* Cu2GaAlS4 (space group I-42m), substitutional Zn impurity at the Cu site (Zn_Cu), doped with 25% zinc: HSE06 calculated maximum bandgap in the neighbourhood of the Fermi energy 1.565 eV, calculated E_gap (HOMO-LUMO) 0.000 eV
* LiBa4Ta3O12 (space group Im-3m), neutral missing O atom (v_O) (5-fold site), supercell of 40 atoms: MGGAC (remark: doubtful: the moment doesn't fit the electron count, so bands are partly filled on this k-mesh) calculated maximum bandgap in the neighbourhood of the Fermi energy 2.490 eV, calculated E_gap (HOMO-LUMO) 0.000 eV
* CsKSeF6 (space group P312): HSE06 calculated maximum bandgap in the neighbourhood of the Fermi energy 5.847 eV, calculated E_gap (HOMO-LUMO) 5.847 eV
* NaPb2O6I (space group P2_1/c), substitutional Cl impurity at the O site (Cl_O) (site 1 of 3), site fraction 1/24: DD-RSH-CAM calculated maximum bandgap in the neighbourhood of the Fermi energy 2.841 eV, calculated E_gap (HOMO-LUMO) 2.841 eV, total spin magnetic moment of the cell 1 μB, max. atomic spin moment m_s 0.198 μB